First-principles data

With transition-state theory on optB88-vdW//r2SCAN+rVV10, we obtain for the reaction O-[C3H9Si]* + MoO2Cl2 → O-MoOCl2(O[C3H9Si])* at a full inhibitor layer of (diethylamino)trimethylsilane (bound by SiMe3(NEt2) + H* → SiC3H9* + C4H11N; 2.8 per nm²) on a-SiO2 (4.1 OH/nm²) (1.45 nm² slab cell, gas phase at 10 Pa) (remark: not checked against measurements; one patch of a glass that a learned potential made; the slab has a lower form; with estimated vibrations) a lg(k/s⁻¹) for the reaction starting from the adsorbed state, 400 °C of 0.4.